Simulation summary

1. a-Ti$_{0.53}$Hf$_{0.27}$Mg$_{0.2}$O$_{1.8}$: r2SCAN+rVV10 (remark: a learned potential made the glass) density ρ 5.459 g/cm³, E-modulus 126.571 GPa, mean coordination of the cations 5.767, mean nearest-neighbour bond distance 2.014 Å, energy of formation ΔE$_f$ -3.378 eV/atom
2. amorphous Mg60Ni21Al19: r2SCAN meta-GGA (remark: a learned potential made the glass) ρ$_{KG}$(300 K) 92.1 μΩ·cm
3. a-Al$_{0.5}$N$_{0.5}$, scandium-for-aluminum substitution (Sc$_\text{Al}$): HSE06 hybrid DFT (remark: this method failed its lab check in oxides; a learned potential made the glass; the carrier often lies away from the defect) standard deviation of the (+1/0) charge transition level above the VBM across sites 0.20 eV, standard deviation of the (0/-1) charge transition level above the VBM across sites 0.27 eV
4. a-Hf$_{0.88}$Si$_{0.12}$O$_2$: r2SCAN+rVV10 (remark: a learned potential made the glass) density ρ 8.715 g/cm³, E-modulus 142.627 GPa, mean coordination of the cations 6.126, mean nearest-neighbour bond distance 2.068 Å, energy of formation ΔE$_f$ -3.631 eV/atom
5. B$_{20}$Fe$_{67}$Hf$_{13}$ amorphous alloy: r2SCAN meta-GGA (remark: a learned potential made the glass) c$_v$ (harmonic, 100 K) 0.189 J/g·K, c$_v$ (harmonic, 150 K) 0.259 J/g·K, c$_v$ (harmonic, 200 K) 0.300 J/g·K, c$_v$ (harmonic, 250 K) 0.327 J/g·K, c$_v$ (harmonic, 300 K) 0.344 J/g·K, c$_v$ (harmonic, 400 K) 0.364 J/g·K
6. amorphous Hf37Ta30Si27Nb6 oxide: r2SCAN meta-GGA (remark: a learned potential made the glass) low-frequency dielectric constant 13.642
7. a-Si$_{0.84}$B$_{0.16}$O$_x$N$_y$ (N/(N+O) = 0.83): r2SCAN+rVV10 (remark: a learned potential made the glass) average BEC of B 2.08 e, average BEC of N -2.36 e, average BEC of O -2.00 e, average BEC of Si 3.31 e
8. a-Zr$_{0.54}$Ta$_{0.27}$Ti$_{0.19}$O$_{2.135}$: r2SCAN+rVV10 (remark: a learned potential made the glass) Cahill–Pohl κ$_{min}$ at 300 K 0.97 W/m·K, Cahill-Pohl minimum thermal conductivity at high temperature 1.1 W/m·K, longitudinal elastic wave speed 5.22 km/s, shear sound velocity 2.70 km/s
9. a-Si$_{0.78}$Al$_{0.22}$O$_x$N$_y$ (N/(N+O) = 0.55): r2SCAN+rVV10 (remark: a learned potential made the glass; this method failed its lab check; its conductivities tend to be low) thermal conductivity at 600 K from Allen-Feldman theory 1.53 W/m·K
10. a-Ti$_{0.48}$Zr$_{0.29}$Si$_{0.23}$O$_2$: r2SCAN+rVV10 (remark: a learned potential made the glass) c$_v$ (harmonic, 500 K) 0.731 J/g·K, c$_v$ (harmonic, 600 K) 0.763 J/g·K
11. a-Si$_{0.5}$Al$_{0.32}$Li$_{0.18}$O$_{1.57}$: r2SCAN meta-GGA (remark: a learned potential made the glass) low-frequency dielectric constant 5.156
12. a-Si$_{0.95}$P$_{0.05}$O$_{2.025}$: r2SCAN+rVV10 (remark: a learned potential made the glass) c$_v$ (harmonic, 500 K) 0.968 J/g·K, c$_v$ (harmonic, 600 K) 1.03 J/g·K